SiO2(101) (α-cristobalite, 4.9 single silanols/nm²), band of the O-H stretch of weakly hydrogen-bonded OH bonded to Si (one mode per cell) at the reacting site after the step O-H* + Hf(OiPr)4 → O-Hf(OiPr)3* + iPrOH, slab model with a cell area of 1.6 nm² by DFT-PBEsol (remark: not checked against measurements; another conformer than in r2SCAN+rVV10; the product may have lower forms) -> infrared intensity (per cell, field normal to the surface) 8.6 km/mol
bixbyite In2O3, zirconium–vacancy defect pair (Zr_In–V_In), charge -1, spin 1/2, on the In site with 6 O at a mean 2.18 Å and the In site with 6 O at a mean 2.19 Å, about C1 symmetry, nucleus: In with 6 O at 2.06 to 2.30 Å, 2.3 Å from the atom with the most spin by DFT-HSE06 (remark: this charge is never the stable one; the isotropic part lacks core polarization) -> isotropic ¹¹⁵In hyperfine coupling a -142 MHz, axial ¹¹⁵In hyperfine coupling b (A∥ = a + 2b) -1.87 MHz
added magnesium atom in amorphous silicon oxycarbide with 9% C and no H, in the 0 charge state, mean over the most stable site of each cell by r²SCAN+rVV10 on r²SCAN geometries (remark: not checked against measurements; the glass is a bond-switching model) -> solution energy (against bulk Mg) -0.59 eV, solution energy (against a free Mg atom) -2.40 eV
interstitially incorporated Au in amorphous Ru70Ta30, relaxed from the largest voids, site-averaged by DFT-r2SCAN (remark: not checked against measurements; a learned potential made the glass) -> solution energy (against bulk Au) 0.57 eV, solution energy at the easiest hop's saddle (against bulk Au) 2.53 eV